Computed values

crystal & symmetry & functional & calculated E_gap [eV] \\
\hline
AgRuSc2C & P4/mmm & HISS & 0.0 \\